Relaxed structures from a DFT study of Bi on As's site at the As core of the Frank partial of vacancy type in GaAs (F-43m)

They can include metastable forms and reference structures, such as a clean host or a free molecule. Learned potentials proposed many of the starting structures, and made any amorphous part.

The defect in the dipole's cell (As307BiGa308, charge -1, net moment 1 μB), relaxed in r2SCAN:
616
Lattice="21.3215 -21.2769 -1.8854 20.0624 21.2769 1.9412 0 0 16.0337" pbc="T T T"
Ga 10.274 -3.693 -0.076
Ga 23.973 -14.356 0.046
As 24.001 -11.891 0.048
Ga 26.332 -11.069 0.031
As 26.31 -8.602 0.04
As 19.394 -8.514 0.048
Ga 21.717 -7.771 0.048
Ga 28.537 -7.587 0.033
Ga 14.825 -7.412 0.03
Ga 7.864 -6.669 0.03
As 21.718 -5.324 0.039
As 28.503 -5.183 0.034
As 14.855 -4.981 0.019
Ga 24.018 -4.558 0.039
Ga 17.2 -4.356 0.028
As 7.902 -4.207 0.017
Ga 30.553 -3.869 0.049
Ga 3.347 -2.997 0.018
As 24.108 -2.121 0.028
As 17.267 -1.936 0.025
Ga 29.538 -1.691 0.029
Ga 19.574 -1.188 0.026
Ga 26.367 -1.226 0.019
Ga 12.684 -0.858 0.006
As 3.468 -0.518 0.024
As 37.709 -0.36 0.044
As 19.111 -18.352 0.08
Ga 21.501 -17.593 0.081
As 21.605 -15.13 0.06
Ga 16.956 -14.114 0.066
As 17.016 -11.651 0.058
Ga 19.363 -10.964 0.056
Ga 12.441 -10.429 0.059
As 12.46 -7.982 0.06
As 33.072 -7.438 0.074
Ga 35.277 -6.256 0.074
As 35.282 -3.731 0.061
Ga 37.641 -2.855 0.057
As 12.764 1.441 0.751
As 11.549 4.741 1.637
Ga 13.949 5.243 1.942
As 21.038 17.542 1.949
Ga 25.17 -7.785 2.048
As 8.968 -7.588 2.039
Ga 11.324 -6.999 2.031
As 25.16 -5.329 2.042
As 18.301 -5.201 2.042
As 11.337 -4.533 2.016
Ga 20.615 -4.47 2.042
Ga 27.41 -4.376 2.042
Ga 13.742 -4.16 2.038
As 4.5 -3.862 2.02
Ga 6.886 -3.198 2.036
As 20.69 -2.031 2.032
As 27.728 -1.946 2.035
As 13.749 -1.77 2.024
Ga 22.997 -1.263 2.033
Ga 16.103 -1.101 2.002
As 7.116 -0.689 2.025
As 34.067 -0.302 2.037
Ga 4.787 0.283 1.987
Ga 38.956 0.445 2.044
Ga 31.875 0.992 2.022
As 22.986 1.166 2.018
As 16.261 1.298 2.002
Ga 25.293 1.946 2.018
Ga 18.523 2.087 2.003
As 4.959 2.788 1.976
As 32.158 3.473 2.01
Ga 7.367 3.564 2.012
Ga 34.545 4.024 2.014
As 25.296 4.352 2.006
As 18.507 4.517 1.983
Ga 27.643 4.918 2.005
Ga 20.803 5.293 1.991
As 7.305 6.148 2.009
As 34.66 6.507 2.003
As 27.726 7.349 1.993
As 14.099 7.656 2.007
As 20.844 7.73 1.983
Ga 30.106 7.851 1.996
Ga 23.158 8.466 1.986
Ga 16.339 8.58 2.005
As 9.513 10.075 1.989
As 30.131 10.304 1.986
As 23.187 10.907 1.976
As 16.317 11.025 1.976
Ga 11.695 11.344 1.986
Ga 25.528 11.583 1.978
Ga 18.619 11.855 1.976
As 25.561 14.026 1.965
As 18.64 14.311 1.96
Ga 20.977 15.085 1.962
As 22.684 -18.422 2.089
Ga 17.944 -17.5 2.083
As 25.091 -15.163 2.086
As 18.076 -15.023 2.069
Ga 20.441 -14.29 2.067
Ga 27.415 -14.299 2.102
As 20.501 -11.827 2.06
As 27.483 -11.786 2.073
As 13.558 -11.349 2.059
Ga 22.842 -11.064 2.057
Ga 15.912 -10.73 2.06
Ga 29.659 -10.525 2.093
As 22.859 -8.603 2.052
As 15.934 -8.281 2.053
As 29.745 -8.078 2.075
Ga 18.281 -7.638 2.051
Ga 31.894 -6.747 2.072
As 31.884 -4.243 2.06
Ga 34.057 -2.925 2.056
Ga 9.323 7.615 2.23
As 12.613 1.692 3.244
Ga 14.96 2.1 3.881
As 17.503 17.589 3.949
As 19.97 20.863 3.939
Ga 12.445 -10.4 4.047
As 12.454 -7.948 4.028
Ga 7.873 -6.645 4.045
As 21.721 -5.327 4.047
Ga 17.185 -4.333 4.04
As 7.921 -4.179 4.04
Ga 3.362 -2.968 4.018
As 24.108 -2.127 4.042
As 17.238 -1.912 4.018
Ga 29.538 -1.69 4.017
Ga 19.551 -1.18 4.021
Ga 26.367 -1.233 4.046
Ga 12.67 -0.654 3.951
As 3.507 -0.484 3.993
As 37.71 -0.36 4.046
Ga 8.386 0.187 4.029
Ga 1.17 0.381 3.987
As 30.536 0.502 4.031
Ga 35.362 0.513 4.032
As 26.396 1.147 4.034
As 19.553 1.253 4.039
Ga 21.852 2.007 4.018
As 8.595 2.821 4.001
As 35.622 3.042 4.023
Ga 3.757 3.635 3.98
As 28.734 4.112 4.029
Ga 10.748 4.347 3.996
As 21.9 4.442 4.002
As 15.104 4.506 3.953
Ga 31.124 4.473 4.027
Ga 24.209 5.184 4.022
Ga 17.374 5.342 3.976
As 31.218 6.928 4.006
Ga 33.583 7.471 4.01
As 24.271 7.612 3.99
As 17.461 7.774 3.999
Ga 12.81 8.229 3.988
Ga 26.612 8.264 3.976
Ga 19.751 8.577 3.998
As 12.88 10.686 3.987
As 26.646 10.694 3.976
As 19.759 11.024 3.981
Ga 29.021 11.234 3.987
Ga 15.119 11.757 3.977
Ga 22.082 11.785 3.98
As 15.146 14.242 3.962
As 22.123 14.238 3.968
Ga 24.477 14.947 3.974
Ga 17.465 15.118 3.962
Ga 19.873 18.386 3.951
As 19.11 -18.354 4.092
Ga 21.498 -17.597 4.096
As 21.576 -15.133 4.086
Ga 23.925 -14.354 4.094
Ga 16.96 -14.118 4.072
As 23.975 -11.889 4.078
As 17.02 -11.654 4.062
Ga 19.37 -10.966 4.067
Ga 26.288 -11.046 4.083
As 26.294 -8.584 4.07
As 19.397 -8.515 4.055
Ga 21.722 -7.774 4.058
Ga 28.511 -7.554 4.087
Ga 14.82 -7.388 4.063
As 33.071 -7.43 4.078
Ga 35.277 -6.256 4.075
As 28.49 -5.16 4.065
As 14.84 -4.955 4.07
Ga 24.024 -4.565 4.051
Ga 30.552 -3.867 4.067
As 35.281 -3.731 4.058
Ga 10.278 -3.587 4.068
Ga 37.639 -2.856 4.063
As 10.677 6.917 4.08
As 10.379 -1.196 4.577
Ga 28.611 1.824 4.788
As 8.988 -7.583 6.042
Ga 11.365 -7.049 6.046
As 18.295 -5.202 6.042
As 11.376 -4.618 6.035
Ga 20.608 -4.473 6.046
Ga 13.708 -3.97 6.035
As 4.505 -3.842 6.021
Ga 6.881 -3.12 6.024
As 20.662 -2.037 6.033
As 13.791 -1.517 6.019
Ga 22.973 -1.271 6.037
Ga 16.149 -1.04 6.023
As 7.025 -0.578 6.01
As 34.128 -0.335 6.045
Ga 4.732 0.326 6.004
Ga 31.935 0.871 6.032
As 22.939 1.158 6.021
As 16.025 1.368 6.006
Ga 25.216 1.909 6.023
Ga 18.359 2.104 6.012
As 4.951 2.823 5.987
As 32.157 3.409 6.019
As 11.983 3.563 5.992
Ga 7.357 3.659 5.988
Ga 34.532 4.015 6.025
As 25.331 4.337 6.01
As 18.48 4.53 5.998
Ga 13.887 5.083 5.987
Ga 27.665 5.055 6.01
Ga 20.787 5.282 6.003
As 7.326 6.222 5.975
As 34.661 6.501 6.015
As 27.715 7.45 5.999
As 14.007 7.525 5.971
Ga 9.438 7.624 5.982
As 20.866 7.724 5.994
Ga 30.112 7.874 6.003
Ga 16.257 8.517 5.983
Ga 23.176 8.473 5.996
As 9.512 10.087 5.979
As 30.141 10.324 5.994
As 23.198 10.913 5.985
As 16.29 10.978 5.977
Ga 11.675 11.361 5.975
Ga 25.542 11.576 5.988
Ga 18.598 11.838 5.978
As 25.575 14.027 5.978
As 18.633 14.3 5.966
Ga 20.976 15.088 5.968
As 21.049 17.549 5.955
As 22.687 -18.421 6.104
Ga 17.942 -17.499 6.094
As 25.118 -15.16 6.099
As 18.07 -15.021 6.085
Ga 20.432 -14.289 6.093
Ga 27.456 -14.299 6.097
As 20.5 -11.826 6.079
As 27.487 -11.79 6.096
As 13.549 -11.329 6.06
Ga 22.84 -11.06 6.09
Ga 15.912 -10.745 6.064
Ga 29.676 -10.567 6.115
As 22.858 -8.601 6.072
As 15.937 -8.303 6.052
As 29.755 -8.111 6.091
Ga 25.169 -7.782 6.085
Ga 18.279 -7.639 6.055
Ga 31.894 -6.756 6.085
As 25.161 -5.327 6.065
Ga 27.41 -4.374 6.08
As 31.886 -4.247 6.072
Ga 34.072 -2.946 6.065
As 27.744 -1.945 6.057
Ga 38.961 0.443 6.051
Ga 28.61 1.825 7.26
As 10.378 -1.199 7.463
As 10.667 6.932 7.896
As 19.991 20.868 7.943
Ga 14.817 -7.391 8.037
Ga 7.873 -6.644 8.033
As 14.838 -4.956 8.005
Ga 17.184 -4.333 8.039
As 7.921 -4.179 8.013
Ga 10.277 -3.585 7.997
Ga 3.365 -2.967 8.021
As 24.104 -2.119 8.043
As 17.236 -1.912 8.034
Ga 19.55 -1.18 8.039
Ga 26.362 -1.224 8.04
As 3.51 -0.483 8.02
Ga 8.386 0.192 7.987
Ga 1.172 0.382 8.012
As 30.533 0.503 8.03
As 26.394 1.155 8.02
As 19.554 1.253 7.991
Ga 21.853 2.007 8.019
As 8.598 2.833 7.983
As 35.622 3.039 8.03
Ga 3.761 3.638 7.992
As 28.734 4.119 7.996
Ga 10.733 4.392 7.956
As 21.902 4.442 8.008
As 15.112 4.499 8.021
Ga 31.125 4.474 8.006
Ga 24.211 5.185 7.995
Ga 17.379 5.341 8.017
As 31.217 6.93 8.005
Ga 33.579 7.484 8.011
As 24.278 7.613 8.002
As 17.451 7.774 7.978
Ga 12.814 8.218 7.952
Ga 26.618 8.265 8.021
Ga 19.745 8.579 7.984
As 12.877 10.679 7.963
As 26.65 10.696 8.001
As 19.759 11.027 7.98
Ga 29.023 11.242 7.996
Ga 15.114 11.757 7.971
Ga 22.084 11.79 7.984
As 15.145 14.244 7.965
As 22.127 14.245 7.972
Ga 24.48 14.963 7.972
Ga 17.466 15.12 7.967
As 17.506 17.592 7.954
Ga 19.88 18.391 7.956
As 19.111 -18.353 8.1
Ga 21.5 -17.594 8.105
As 21.598 -15.131 8.099
Ga 23.962 -14.356 8.114
Ga 16.954 -14.114 8.086
As 24 -11.891 8.101
As 17.016 -11.652 8.073
Ga 26.332 -11.068 8.13
Ga 19.362 -10.962 8.077
Ga 12.439 -10.408 8.069
As 26.31 -8.601 8.095
As 19.392 -8.512 8.062
As 12.451 -7.955 8.067
Ga 21.714 -7.769 8.07
Ga 28.542 -7.596 8.12
As 33.074 -7.451 8.083
Ga 35.276 -6.264 8.084
As 21.715 -5.322 8.053
As 28.508 -5.191 8.086
Ga 24.015 -4.556 8.062
Ga 30.553 -3.87 8.081
As 35.282 -3.737 8.074
Ga 37.64 -2.859 8.071
Ga 29.538 -1.692 8.053
Ga 12.671 -0.656 8.079
As 37.71 -0.362 8.057
Ga 35.362 0.51 8.056
Ga 14.972 2.094 8.129
As 12.625 1.697 8.769
Ga 9.448 7.561 9.865
As 8.968 -7.588 10.043
As 18.297 -5.199 10.044
Ga 13.741 -4.158 10.033
As 4.499 -3.864 10.027
Ga 6.886 -3.2 10.012
As 20.686 -2.028 10.035
As 13.749 -1.766 10.017
Ga 22.992 -1.258 10.044
Ga 16.105 -1.101 10.047
As 7.117 -0.692 9.994
Ga 4.789 0.283 10.023
Ga 31.876 0.991 10.038
As 22.985 1.17 10.027
As 16.268 1.299 10.018
Ga 25.291 1.951 10.031
Ga 18.53 2.087 10.025
As 4.964 2.788 10
As 32.158 3.472 10.026
Ga 7.371 3.573 9.97
Ga 34.545 4.024 10.03
As 25.297 4.356 10.017
As 18.513 4.518 10.016
Ga 27.644 4.92 10.019
Ga 13.997 5.254 10.034
Ga 20.808 5.294 10.015
As 7.358 6.153 9.968
As 34.659 6.508 10.018
As 27.73 7.351 10.01
As 14.083 7.658 9.95
As 20.854 7.733 9.995
Ga 30.109 7.855 10.011
Ga 23.166 8.472 10
Ga 16.331 8.583 9.97
As 9.538 10.026 9.998
As 30.134 10.309 9.999
As 23.194 10.914 9.99
As 16.312 11.025 9.976
Ga 11.696 11.33 9.97
Ga 25.534 11.594 9.992
Ga 18.618 11.859 9.98
As 25.571 14.039 9.978
As 18.644 14.315 9.972
Ga 20.984 15.095 9.974
As 21.053 17.554 9.963
As 22.689 -18.427 10.109
Ga 17.941 -17.501 10.102
As 25.169 -15.18 10.115
As 18.072 -15.024 10.091
Ga 27.546 -14.362 10.112
Ga 20.435 -14.291 10.097
As 20.495 -11.828 10.083
As 27.563 -11.842 10.132
As 13.556 -11.348 10.065
Ga 22.833 -11.06 10.091
Ga 15.908 -10.729 10.07
As 22.855 -8.6 10.076
As 15.931 -8.28 10.053
As 29.796 -8.199 10.111
Ga 25.166 -7.778 10.086
Ga 18.277 -7.636 10.061
Ga 11.325 -7 10.058
Ga 31.895 -6.78 10.093
As 25.157 -5.324 10.067
As 11.338 -4.534 10.052
Ga 20.61 -4.466 10.053
Ga 27.406 -4.37 10.075
As 31.893 -4.266 10.076
Ga 34.057 -2.934 10.071
As 27.724 -1.941 10.058
As 34.066 -0.307 10.051
Ga 38.956 0.445 10.055
Ga 29.82 -10.693 10.235
As 11.589 4.724 10.351
As 12.779 1.437 11.252
As 10.893 6.779 11.646
Ga 15.058 2.116 11.937
Ga 11.012 2.959 11.944
As 19.97 20.863 11.945
As 12.462 -7.976 12.037
Ga 7.865 -6.672 12.049
As 7.903 -4.209 12.038
Ga 3.344 -2.997 12.022
As 17.267 -1.934 12.03
Ga 29.541 -1.697 12.032
Ga 19.575 -1.186 12.038
Ga 12.685 -0.857 12.033
As 3.465 -0.519 11.987
Ga 1.148 0.378 12
As 30.538 0.497 12.047
Ga 35.361 0.51 12.046
As 26.395 1.154 12.047
Ga 21.868 2.008 12.034
As 8.534 2.506 11.966
As 35.62 3.04 12.039
Ga 3.77 3.616 12.002
As 28.735 4.111 12.044
As 21.916 4.442 12.018
As 15.118 4.511 12.038
Ga 31.124 4.473 12.042
Ga 24.22 5.186 12.037
Ga 17.403 5.341 12.023
As 31.216 6.928 12.022
Ga 33.581 7.471 12.022
As 24.271 7.614 12.008
As 17.45 7.775 11.983
Ga 12.899 8.289 11.951
Ga 26.612 8.265 11.992
Ga 19.746 8.575 11.999
As 12.886 10.73 11.992
As 26.646 10.696 11.99
As 19.753 11.024 11.99
Ga 29.021 11.235 11.998
Ga 15.129 11.767 11.98
Ga 22.078 11.783 11.992
As 15.154 14.248 11.973
As 22.122 14.237 11.981
Ga 24.476 14.946 11.983
Ga 17.471 15.121 11.974
As 17.506 17.591 11.962
Ga 19.875 18.387 11.962
As 19.111 -18.354 12.108
Ga 21.501 -17.599 12.111
As 21.601 -15.135 12.099
Ga 23.966 -14.363 12.102
Ga 16.952 -14.118 12.089
As 23.992 -11.895 12.092
As 17.011 -11.654 12.075
Ga 26.32 -11.074 12.095
Ga 19.359 -10.964 12.081
Ga 12.446 -10.421 12.06
As 26.311 -8.604 12.084
As 19.39 -8.514 12.067
Ga 21.712 -7.769 12.073
Ga 28.543 -7.591 12.089
Ga 14.827 -7.407 12.07
As 33.095 -7.426 12.092
Ga 35.289 -6.248 12.088
As 21.714 -5.322 12.059
As 28.505 -5.188 12.073
As 14.856 -4.977 12.057
Ga 24.014 -4.555 12.065
Ga 17.201 -4.354 12.054
Ga 30.556 -3.877 12.077
Ga 10.276 -3.699 12.139
As 35.287 -3.727 12.073
Ga 37.644 -2.852 12.077
As 24.104 -2.119 12.053
Ga 26.362 -1.225 12.059
As 37.71 -0.358 12.059
Ga 8.221 0.015 12.094
As 19.573 1.246 12.051
As 10.343 -1.281 12.763
Ga 28.613 1.822 12.802
Ga 9.934 5.962 13.774
As 7.427 5.883 13.949
Ga 29.815 -10.667 13.994
As 4.454 -3.893 14.038
Ga 6.826 -3.245 14.041
As 13.862 -1.629 14.039
Ga 16.212 -1.078 14.042
As 6.888 -0.738 14.027
Ga 4.627 0.247 14.02
Ga 31.937 0.87 14.048
As 22.948 1.157 14.039
As 16.077 1.329 14.029
Ga 25.223 1.911 14.041
Ga 18.409 2.092 14.032
As 4.933 2.709 14.002
Ga 7.356 3.392 13.998
As 32.155 3.408 14.035
Ga 34.53 4.014 14.04
As 11.554 4.075 13.999
As 25.337 4.338 14.028
As 18.518 4.519 14.02
Ga 27.669 5.053 14.026
Ga 13.851 5.15 14.011
Ga 20.816 5.283 14.022
As 34.656 6.499 14.029
As 27.712 7.448 14.016
As 14.032 7.586 13.975
As 20.851 7.724 14.008
Ga 30.109 7.872 14.019
Ga 16.294 8.535 13.981
Ga 23.165 8.469 14.011
As 9.801 9.763 14.013
As 30.138 10.321 14.008
As 23.188 10.908 13.999
As 16.292 10.995 13.992
Ga 11.647 11.37 13.991
Ga 25.534 11.565 14.001
Ga 18.599 11.839 13.991
As 25.564 14.014 13.991
As 18.631 14.3 13.982
Ga 20.971 15.078 13.981
As 21.035 17.538 13.969
As 22.693 -18.426 14.116
Ga 17.941 -17.498 14.109
As 25.195 -15.177 14.079
As 18.07 -15.02 14.096
Ga 27.587 -14.352 14.073
Ga 20.434 -14.29 14.096
As 20.494 -11.826 14.087
As 27.568 -11.834 14.065
As 13.549 -11.34 14.078
Ga 22.833 -11.059 14.086
Ga 15.909 -10.75 14.081
As 22.855 -8.598 14.078
As 15.938 -8.308 14.069
As 29.792 -8.181 14.079
Ga 25.166 -7.778 14.076
As 8.976 -7.599 14.06
Ga 18.281 -7.649 14.073
Ga 11.366 -7.135 14.064
Ga 31.896 -6.771 14.09
As 25.158 -5.323 14.069
As 18.303 -5.215 14.06
As 11.414 -4.713 14.052
Ga 20.613 -4.477 14.064
Ga 27.408 -4.37 14.068
As 31.892 -4.256 14.084
Ga 13.752 -4.072 14.053
Ga 34.073 -2.948 14.081
As 20.677 -2.042 14.051
As 27.742 -1.942 14.058
Ga 22.983 -1.27 14.055
As 34.13 -0.336 14.062
Ga 38.954 0.443 14.068
As 10.339 -1.279 15.311
Ga 28.612 1.825 15.275
Ga 8.217 0.027 15.957
Ga 1.15 0.378 16.032
As 30.534 0.503 16.046
As 19.572 1.244 16.018
As 26.397 1.153 16.037
Ga 21.867 2.005 16.04
As 8.527 2.519 16.044
As 35.621 3.04 16.046
Ga 3.775 3.619 15.998
As 28.734 4.118 16.014
As 21.915 4.439 16.029
As 15.104 4.505 15.99
Ga 31.124 4.473 16.023
Ga 24.22 5.183 16.015
Ga 17.389 5.341 16.008
As 31.215 6.929 16.023
Ga 33.578 7.477 16.029
As 24.269 7.61 16.019
As 17.427 7.774 16.007
Ga 26.61 8.259 16.038
Ga 13.049 8.421 16.015
Ga 19.728 8.569 16.007
As 26.641 10.688 16.018
As 12.926 10.82 15.995
As 19.744 11.016 16
Ga 29.015 11.227 16.013
Ga 15.163 11.817 16.004
Ga 22.069 11.771 16.002
As 22.105 14.222 15.99
As 15.167 14.284 15.987
Ga 24.454 14.923 15.99
Ga 17.483 15.139 15.986
As 17.511 17.604 15.972
Ga 19.88 18.392 15.973
As 19.98 20.868 15.959
Ga 35.362 0.511 16.074
Ga 15.046 2.111 16.113
Ga 11.004 2.992 16.089
Bi 10.752 7.008 16.124
